Compound, Space group, Method, Calculated energy gap [eV]
NaLaVO4, I4mm, r2SCAN meta-GGA, 0.00